* intermetallic NpFe4Al8 (space group I4/mmm, no. 139): DFT-r2SCAN modulus of the Np atomic spin moment with SO coupling 3.23 μB, modulus of the Fe atomic spin moment with SO coupling 2.11 μB, net spin magnetisation including spin-orbit coupling 3.45 μB per formula unit
* sodium thallium magnesium iodide (NaTlMgI4) (space group P21/m, no. 11): r²SCAN+rVV10 avg. Bader charge (Na) 0.88 e, avg. Bader charge (Tl) 0.65 e, avg. Bader charge (Mg) 1.64 e, avg. Bader charge (I) -0.79 e